Simulation summary

r2SCAN with half a core hole predicts that a hydroxyl's O at interstitial H (charge +1) in amorphous InGaZnO_x (In/Ga/Zn molar ratio 1/2/1) (remark: such values missed their lab check; a learned potential made the glass; some sites include a lasting rearrangement of the glass) has a scatter (1σ) of the shift of the centroid of the O K-edge absorption (over 32 sites) of 0.25 eV, a shift of the centroid of the O K-edge absorption (relative to the same atom without the defect, mean over the 8 sites where it's bonded to 2 Ga) of 1.34 eV, a shift of the centroid of the O K-edge absorption (relative to the same atom without the defect, mean over the 5 sites where it's bonded to 1 Ga and 1 Zn) of 1.30 eV, a shift of the centroid of the O K-edge absorption (relative to the same atom without the defect, mean over the 3 sites where it's bonded to 2 In and 1 Zn) of 1.28 eV, a shift of the centroid of the O K-edge absorption (relative to the same atom without the defect, mean over the 5 sites where it's bonded to 1 In and 1 Ga) of 1.67 eV and a shift of the centroid of the O K-edge absorption (relative to the same atom without the defect, mean over the 3 sites where it's bonded to 1 In, 1 Ga and 1 Zn) of 1.23 eV.
LAK with a full core hole on r2SCAN geometries predicts that the O atom (of those within 4 Å) whose 1s level changes most at an O vacancy (charge +2) in a-InGaZnO₄ (low density, 5.53 g/cc) (remark: such values missed their lab check; a learned potential made the glass; some sites include a lasting rearrangement of the glass) has a scatter (1σ) of the shift of the centroid of the O K-edge absorption (over 33 sites) of 0.21 eV, a shift of the centroid of the O K-edge absorption (relative to the same atom without the defect, mean over the 3 sites where it's bonded to 1 Ga and 3 Zn) of -0.33 eV, a shift of the centroid of the O K-edge absorption (relative to the same atom without the defect, mean over the 5 sites where it's bonded to 2 In and 1 Ga) of 0.02 eV, a shift of the centroid of the O K-edge absorption (relative to the same atom without the defect, mean over the 3 sites where it's bonded to 2 In, 1 Ga and 1 Zn) of -0.20 eV, a shift of the centroid of the O K-edge absorption (relative to the same atom without the defect, mean over the 4 sites where it's bonded to 1 In, 1 Ga and 1 Zn) of -0.21 eV and a shift of the centroid of the O K-edge absorption (relative to the same atom without the defect, mean over the 4 sites where it's bonded to 1 In, 1 Ga and 2 Zn) of -0.17 eV.